Calculated properties

CH3C(CH3)NH on the Si-terminated (10-12) surface of TaSi2 was studied in detailed balance with unit sticking on optB88-vdW//rev-vdW-DF2 (remark: the same calculation in rev-vdW-DF2 missed its lab check on binding energies), where its log10 of the rate constant for desorption in s⁻¹ at 200 °C equals 0.6, its log10 of the rate constant for desorption in s⁻¹ at 300 °C equals 3.8 and its log10 of the rate constant for desorption in s⁻¹ at 400 °C equals 6.0. Within detailed balance with unit sticking on rev-vdW-DF2, CH3CH2CH3* on Si-terminated IrSi(011) (setting with b < a < c) (remark: this method missed its lab check on binding energies) is found to have a log10 of the rate constant for desorption in s⁻¹ at 200 °C of 11.7, a log10 of the rate constant for desorption in s⁻¹ at 300 °C of 12.2 and a log10 of the rate constant for desorption in s⁻¹ at 400 °C of 12.5. Within detailed balance with unit sticking on optB88-vdW//rev-vdW-DF2, SiI3CH2CHCH2 adsorbed on Si-terminated PtSi(011) (axes b < a < c) (remark: the same calculation in rev-vdW-DF2 missed its lab check on binding energies) is found to have a log10 of the rate constant for desorption in s⁻¹ at 200 °C of -1.4, a log10 of the rate constant for desorption in s⁻¹ at 300 °C of 2.3 and a log10 of the rate constant for desorption in s⁻¹ at 400 °C of 4.9. SiCl3N(CH3)2 adsorbed on Co/Si-terminated CoSi(100) was studied in detailed balance with unit sticking on optB88-vdW//rev-vdW-DF2 (remark: the same calculation in rev-vdW-DF2 missed its lab check on binding energies; an adsorbed state has a lower form, perhaps behind a barrier), where its log10 of the rate constant for desorption in s⁻¹ at 200 °C equals 6.6, its log10 of the rate constant for desorption in s⁻¹ at 300 °C equals 8.5 and its log10 of the rate constant for desorption in s⁻¹ at 400 °C equals 9.8. adsorbed C2H4 on the Si-terminated (011) surface of MnP-type RhSi (axis convention b < a < c) was studied in detailed balance with unit sticking on rev-vdW-DF2 (remark: this method missed its lab check on binding energies), where its log10 of the rate constant for desorption in s⁻¹ at 200 °C equals 6.6, its log10 of the rate constant for desorption in s⁻¹ at 300 °C equals 8.4 and its log10 of the rate constant for desorption in s⁻¹ at 400 °C equals 9.7. Within detailed balance with unit sticking on RPBE//rev-vdW-DF2, C6H6 adsorbed on Rh(211) (remark: the same calculation in rev-vdW-DF2 missed its lab check on binding energies) is found to have a log10 of the rate constant for desorption in s⁻¹ at 200 °C of 7.2, a log10 of the rate constant for desorption in s⁻¹ at 300 °C of 8.9 and a log10 of the rate constant for desorption in s⁻¹ at 400 °C of 10.1. Within detailed balance with unit sticking on rev-vdW-DF2, CH3 on the silicon-terminated (021) surface of C49-phase TiSi2 (lattice parameters a < c < b) (remark: this method missed its lab check on binding energies) is found to have a log10 of the rate constant for desorption in s⁻¹ at 200 °C of -11.0, a log10 of the rate constant for desorption in s⁻¹ at 300 °C of -6.2 and a log10 of the rate constant for desorption in s⁻¹ at 400 °C of -2.9. SiBr(CH3)3 on Mo(110) was studied in detailed balance with unit sticking on optB88-vdW//rev-vdW-DF2 (remark: the same calculation in rev-vdW-DF2 missed its lab check on binding energies), where its log10 of the rate constant for desorption in s⁻¹ at 200 °C equals 7.2, its log10 of the rate constant for desorption in s⁻¹ at 300 °C equals 8.7 and its log10 of the rate constant for desorption in s⁻¹ at 400 °C equals 9.7. CH2NH on the Si-terminated (111) surface of CoSi2 was studied in detailed balance with unit sticking on RPBE//rev-vdW-DF2 (remark: the same calculation in rev-vdW-DF2 missed its lab check on binding energies), where its log10 of the rate constant for desorption in s⁻¹ at 200 °C equals 9.4, its log10 of the rate constant for desorption in s⁻¹ at 300 °C equals 10.8 and its log10 of the rate constant for desorption in s⁻¹ at 400 °C equals 11.8. SiClF3 on the Si-terminated (111) surface of NiSi2 was studied in detailed balance with unit sticking on r²SCAN+rVV10//rev-vdW-DF2 (remark: the same calculation in rev-vdW-DF2 missed its lab check on binding energies), where its log10 of the rate constant for desorption in s⁻¹ at 200 °C equals 13.1, its log10 of the rate constant for desorption in s⁻¹ at 300 °C equals 13.4 and its log10 of the rate constant for desorption in s⁻¹ at 400 °C equals 13.6. Al(CH3)Cl2 on the mixed aluminum/scandium-terminated Al3Sc (111) surface was studied in detailed balance with unit sticking on RPBE//rev-vdW-DF2 (remark: the same calculation in rev-vdW-DF2 missed its lab check on binding energies), where its log10 of the rate constant for desorption in s⁻¹ at 200 °C equals 9.1, its log10 of the rate constant for desorption in s⁻¹ at 300 °C equals 10.3 and its log10 of the rate constant for desorption in s⁻¹ at 400 °C equals 11.2. Within detailed balance with unit sticking on RPBE//rev-vdW-DF2, AlH3 adsorbed on Al-terminated Al3Ti(110) (remark: the same calculation in rev-vdW-DF2 missed its lab check on binding energies) is found to have a log10 of the rate constant for desorption in s⁻¹ at 200 °C of 0.6, a log10 of the rate constant for desorption in s⁻¹ at 300 °C of 3.4 and a log10 of the rate constant for desorption in s⁻¹ at 400 °C of 5.3. Within detailed balance with unit sticking on rev-vdW-DF2, CH3CHCH2 adsorbed on Ru(10-15) (remark: this method missed its lab check on binding energies) is found to have a log10 of the rate constant for desorption in s⁻¹ at 200 °C of -2.1, a log10 of the rate constant for desorption in s⁻¹ at 300 °C of 1.2 and a log10 of the rate constant for desorption in s⁻¹ at 400 °C of 3.5. Within detailed balance with unit sticking on RPBE//rev-vdW-DF2, HCN on the mixed aluminum/iridium-terminated IrAl (110) surface (remark: the same calculation in rev-vdW-DF2 missed its lab check on binding energies) is found to have a log10 of the rate constant for desorption in s⁻¹ at 200 °C of 11.9, a log10 of the rate constant for desorption in s⁻¹ at 300 °C of 12.8 and a log10 of the rate constant for desorption in s⁻¹ at 400 °C of 13.3. I* on Co(0001) was studied in detailed balance with unit sticking on optB88-vdW//rev-vdW-DF2 (remark: the same calculation in rev-vdW-DF2 missed its lab check on binding energies), where its log10 of the rate constant for desorption in s⁻¹ at 200 °C equals -19.7, its log10 of the rate constant for desorption in s⁻¹ at 300 °C equals -13.8 and its log10 of the rate constant for desorption in s⁻¹ at 400 °C equals -9.7. surface-bound Al(CH₃CH(CH₂)CH₃)2Cl on Al₃Ta(110) with aluminum termination was studied in detailed balance with unit sticking on optB88-vdW//rev-vdW-DF2 (remark: the same calculation in rev-vdW-DF2 missed its lab check on binding energies; a pose with a barely broken bond is lower; some starts fell apart, so it may be short-lived), where its log10 of the rate constant for desorption in s⁻¹ at 200 °C equals 0.3, its log10 of the rate constant for desorption in s⁻¹ at 300 °C equals 3.5 and its log10 of the rate constant for desorption in s⁻¹ at 400 °C equals 5.7. SiO on (110)-oriented tetragonal MoSi2 with a mixed Mo/Si terminating layer was studied in detailed balance with unit sticking on r²SCAN+rVV10//rev-vdW-DF2 (remark: the same calculation in rev-vdW-DF2 missed its lab check on binding energies), where its log10 of the rate constant for desorption in s⁻¹ at 200 °C equals -11.1, its log10 of the rate constant for desorption in s⁻¹ at 300 °C equals -6.3 and its log10 of the rate constant for desorption in s⁻¹ at 400 °C equals -2.9. cyclo[CH2CH2CH2CH2CHCH] adsorbed on Ir(111) was studied in detailed balance with unit sticking on optB88-vdW//rev-vdW-DF2 (remark: the same calculation in rev-vdW-DF2 missed its lab check on binding energies), where its log10 of the rate constant for desorption in s⁻¹ at 200 °C equals 4.1, its log10 of the rate constant for desorption in s⁻¹ at 300 °C equals 6.5 and its log10 of the rate constant for desorption in s⁻¹ at 400 °C equals 8.1. cyclo[CH2CH2CH2CH2CH2CH2] adsorbed on Al-terminated γ-TiAl(110) was studied in detailed balance with unit sticking on rev-vdW-DF2 (remark: this method missed its lab check on binding energies), where its log10 of the rate constant for desorption in s⁻¹ at 200 °C equals 11.4, its log10 of the rate constant for desorption in s⁻¹ at 300 °C equals 11.9 and its log10 of the rate constant for desorption in s⁻¹ at 400 °C equals 12.3. EtCpH adsorbed on Ni/Si-terminated NiSi(010) (axes b < a < c) (EtCpH: 1-ethylcyclopentadiene) was studied in detailed balance with unit sticking on optB88-vdW//rev-vdW-DF2 (remark: the same calculation in rev-vdW-DF2 missed its lab check on binding energies), where its log10 of the rate constant for desorption in s⁻¹ at 200 °C equals -5.4, its log10 of the rate constant for desorption in s⁻¹ at 300 °C equals -1.1 and its log10 of the rate constant for desorption in s⁻¹ at 400 °C equals 1.8. Within detailed balance with unit sticking on r²SCAN+rVV10//rev-vdW-DF2, SiBr3CH3 adsorbed on Si-terminated tetragonal WSi2(112) (remark: the same calculation in rev-vdW-DF2 missed its lab check on binding energies) is found to have a log10 of the rate constant for desorption in s⁻¹ at 200 °C of 11.7, a log10 of the rate constant for desorption in s⁻¹ at 300 °C of 12.5 and a log10 of the rate constant for desorption in s⁻¹ at 400 °C of 13.1. Within detailed balance with unit sticking on optB88-vdW//rev-vdW-DF2, SiHF3* on the Ni-terminated δ-Ni2Si(100) surface (axes b < a < c) (remark: the same calculation in rev-vdW-DF2 missed its lab check on binding energies; some starts fell apart, so it may be short-lived) is found to have a log10 of the rate constant for desorption in s⁻¹ at 200 °C of 6.1, a log10 of the rate constant for desorption in s⁻¹ at 300 °C of 7.9 and a log10 of the rate constant for desorption in s⁻¹ at 400 °C of 9.0. Within detailed balance with unit sticking on rev-vdW-DF2, C2H2 on W(110) (remark: this method missed its lab check on binding energies) is found to have a log10 of the rate constant for desorption in s⁻¹ at 200 °C of -30.6, a log10 of the rate constant for desorption in s⁻¹ at 300 °C of -22.2 and a log10 of the rate constant for desorption in s⁻¹ at 400 °C of -16.4. Within detailed balance with unit sticking on optB88-vdW//rev-vdW-DF2, Cu(dmap)2 adsorbed on Cu(111) (dmap: 1-dimethylamino-2-propoxide) (remark: the same calculation in rev-vdW-DF2 missed its lab check on binding energies) is found to have a log10 of the rate constant for desorption in s⁻¹ at 200 °C of -8.2, a log10 of the rate constant for desorption in s⁻¹ at 300 °C of -3.6 and a log10 of the rate constant for desorption in s⁻¹ at 400 °C of -0.4. Within detailed balance with unit sticking on r²SCAN+rVV10//rev-vdW-DF2, iPr-dad adsorbed on Al/Ni-terminated NiAl(110) (iPr-dad: 1,4-diisopropyl-1,4-diazabutadiene) (remark: the same calculation in rev-vdW-DF2 missed its lab check on binding energies) is found to have a log10 of the rate constant for desorption in s⁻¹ at 200 °C of -5.8, a log10 of the rate constant for desorption in s⁻¹ at 300 °C of -1.4 and a log10 of the rate constant for desorption in s⁻¹ at 400 °C of 1.6. Within detailed balance with unit sticking on optB88-vdW//rev-vdW-DF2, CH4 adsorbed on Ni(111) (remark: the same calculation in rev-vdW-DF2 missed its lab check on binding energies) is found to have a log10 of the rate constant for desorption in s⁻¹ at 200 °C of 11.0, a log10 of the rate constant for desorption in s⁻¹ at 300 °C of 11.1 and a log10 of the rate constant for desorption in s⁻¹ at 400 °C of 11.2. Al(EtCp) adsorbed on Al-terminated RuAl(100) was studied in detailed balance with unit sticking on r²SCAN+rVV10//rev-vdW-DF2 (remark: the same calculation in rev-vdW-DF2 missed its lab check on binding energies), where its log10 of the rate constant for desorption in s⁻¹ at 200 °C equals 4.8, its log10 of the rate constant for desorption in s⁻¹ at 300 °C equals 7.0 and its log10 of the rate constant for desorption in s⁻¹ at 400 °C equals 8.6. CH2CCH2 adsorbed on Al/Rh-terminated RhAl(110) was studied in detailed balance with unit sticking on optB88-vdW//rev-vdW-DF2 (remark: the same calculation in rev-vdW-DF2 missed its lab check on binding energies), where its log10 of the rate constant for desorption in s⁻¹ at 200 °C equals 1.6, its log10 of the rate constant for desorption in s⁻¹ at 300 °C equals 4.3 and its log10 of the rate constant for desorption in s⁻¹ at 400 °C equals 6.3. C2H6 adsorbed on the Si-terminated HfSi(210) surface (b < c < a) was studied in detailed balance with unit sticking on optB88-vdW//rev-vdW-DF2 (remark: the same calculation in rev-vdW-DF2 missed its lab check on binding energies), where its log10 of the rate constant for desorption in s⁻¹ at 200 °C equals 10.6, its log10 of the rate constant for desorption in s⁻¹ at 300 °C equals 11.2 and its log10 of the rate constant for desorption in s⁻¹ at 400 °C equals 11.7. SiH2I2 adsorbed on Si-terminated ZrSi2(021) (axes c < a < b) was studied in detailed balance with unit sticking on r²SCAN+rVV10//rev-vdW-DF2 (remark: the same calculation in rev-vdW-DF2 missed its lab check on binding energies; some starts fell apart, so it may be short-lived), where its log10 of the rate constant for desorption in s⁻¹ at 200 °C equals 10.4, its log10 of the rate constant for desorption in s⁻¹ at 300 °C equals 11.4 and its log10 of the rate constant for desorption in s⁻¹ at 400 °C equals 12.1. adsorbed CH3CH(CH3)NCHCH3 on Al-terminated θ-CuAl2(001) was studied in detailed balance with unit sticking on optB88-vdW//rev-vdW-DF2 (remark: the same calculation in rev-vdW-DF2 missed its lab check on binding energies), where its log10 of the rate constant for desorption in s⁻¹ at 200 °C equals -4.5, its log10 of the rate constant for desorption in s⁻¹ at 300 °C equals -0.4 and its log10 of the rate constant for desorption in s⁻¹ at 400 °C equals 2.4. Within detailed balance with unit sticking on RPBE//rev-vdW-DF2, H2 on the mixed silicon/titanium-terminated Ti5Si3 (0001) surface (remark: the same calculation in rev-vdW-DF2 missed its lab check on binding energies; the program warned about an electronic state) is found to have a log10 of the rate constant for desorption in s⁻¹ at 200 °C of 13.1, a log10 of the rate constant for desorption in s⁻¹ at 300 °C of 13.3 and a log10 of the rate constant for desorption in s⁻¹ at 400 °C of 13.4.